First-principles data

tetragonal BaP2Zn2 [#139] by AM05 => electronic DOS in a window of about ±0.2 eV centered on the Fermi energy 0.040 states/eV per atom
(100)-oriented orthorhombic AgAlCu surface [#44], 9.1 Å film by r2SCAN+rVV10 => electronic DOS in a window of about ±0.2 eV centered on the Fermi energy 0.373 states/eV per atom